Task: estimate the r²SCAN+rVV10//rev-vdW-DF2 result for Si2H6 on the Ni/Si-terminated (111) surface of NiSi at an initial Cl coverage of 6.9 atoms nm⁻² (1.16 nm² of surface per periodic cell) (remark: the same calculation in rev-vdW-DF2 missed its lab check on clean surfaces).
Answer: E_ads (negative if bound) -0.53 eV